1. Mg2Si (Fm-3m), (311) surface, 17.2 Å film: HSE06 hybrid DFT IP 3.96 eV